DFT results

## cubic Cs₂TlTiCl₆ (Fm3̄m, #225), Ru_Ti defect, 1 in 4
HSE results
remark: doubtful
computed largest energy gap near the Fermi level: 1.267 eV
net spin magnetisation per cell: 2 μ_B
largest local spin magnetic moment μ_spin: 0.902 μ_B

## antifluorite Rb₂O, (110) surface plane, 19.0 Å film
r²SCAN results
computed band gap Eg: 1.2 eV